DFT results

scandium(III) selenide (No. 164) | LDA | CBM effective mass: 0.64 m_e
CuFrO₂ (No. 63) | PBEsol (remark: doubtful) | CBM effective mass: 1.54 m_e
HgAu₂SiSTe₂Se (No. 8) | r2SCAN | CBM effective mass: 0.27 m_e
Mn₂CdBr₆ (No. 162) | r2SCAN+rVV10 (remark: doubtful) | CBM effective mass: 1.63 m_e
Cs2PbBr4 (C2/m) | LDA (remark: doubtful) | CBM effective mass: 0.63 m_e
Y₄TeSSe₄ (No. 8) | LDA | CBM effective mass: 0.32 m_e
BiBaS₂F (No. 129) | LDA | CBM effective mass: 0.17 m_e
Sn5S8Se2 (C2/m) | r2SCAN+D3(BJ)-ATM (remark: doubtful: the k-points may have missed a band edge, or a crossing of bands) | CBM effective mass: 0.43 m_e
SnGeC₅Si (No. 82) | r2SCAN | CBM effective mass: 2.13 m_e
ordered Hf₀.₆Ti₀.₄S₂ (No. 12) | r2SCAN+D3(BJ) (remark: doubtful) | CBM effective mass: 0.84 m_e
Rh4As4Te3Se (R3) | PBEsol | CBM effective mass: 0.39 m_e
ZrS2 (R-3m) | N12 | CBM effective mass: 0.62 m_e
InRhNbLi (No. 216) | r2SCAN+SOC (remark: doubtful) | CBM effective mass: 0.32 m_e
TaBa₂Li₃N₄ (No. 15) | LAK | CBM effective mass: 0.98 m_e
Li2BaSiSTeSe2 (Cm) | HSE06 | CBM effective mass: 0.39 m_e
MoLuN₃ (No. 161) | vdW-DF-cx | CBM effective mass: 0.56 m_e
Mg₂BaS₃ (No. 71) | GAM | CBM effective mass: 0.49 m_e
CdAl4Sb4Se (Cm) | TM | CBM effective mass: 0.15 m_e
ordered GaTe₀.₅Se₀.₅ (No. 186), isolated sheet, 3-layer slab | HLE16 | CBM effective mass: 0.22 m_e
InGaAl4Sb2As4 (Cm) | r2SCAN | CBM effective mass: 0.09 m_e
LiTlCl4 (C2/m), sheet, 2 layers | rVV10 | CBM effective mass: 0.47 m_e
Sb₄S₂SeTe₃ (No. 8) | mTASK | CBM effective mass: 0.38 m_e
BiLaO₄ (No. 15) | PBEsol | CBM effective mass: 0.37 m_e
InK₂CsBr₄ (No. 139) | PBEsol | CBM effective mass: 0.47 m_e
ThSe₂Cl₂ (No. 12), isolated sheet, 2-layer slab | rVV10 | CBM effective mass: 1.37 m_e
Mn3Al3Si2Ge (Fmm2) | PBEsol (remark: doubtful) | CBM effective mass: 0.99 m_e
ScAlNa₂Te₄ (No. 10) | HSE06 | CBM effective mass: 0.32 m_e
ordered GaTe₀.₅S₀.₅ (No. 12), isolated sheet, 1-layer-thick film | LDA (VWN) | CBM effective mass: 0.19 m_e
NbRbCl₆ (No. 148) | r2SCAN (remark: doubtful) | CBM effective mass: 2.18 m_e
MgTl2SiTe4 (I-42m) | MVS | CBM effective mass: 0.52 m_e
fluorite-type MgF2 (Fm-3m) | r2SCAN | CBM effective mass: 0.50 m_e
ordered Ir₂Te₀.₇₅S₂.₂₅ (No. 1) | r2SCAN | CBM effective mass: 0.86 m_e